Calculations on Mg4Y2C3Se (space group P-1, no. 2) with r2SCAN meta-GGA yield a ρ_calc of 3.43 g/cm3, a decomposition energy ΔE_d (compound minus competing phases) of 65 meV per atom, an E_coh of 4.55 eV atom⁻¹ and an electronic DOS g(E_F) of 0.26 per eV per atom.
Calculations on intermetallic ThFeCo3Ir (space group P-6m2, no. 187) with r2SCAN meta-GGA yield a r2SCAN saturation magnetization μ_0M_s of 1.01 T, a μ0H_a (r2SCAN, self-consistent) of 20.3 T, a (BH)max upper limit (r2SCAN, self-consistent) of 203 kJ/m³ and a self-consistent r2SCAN magnetic hardness parameter of 3.17.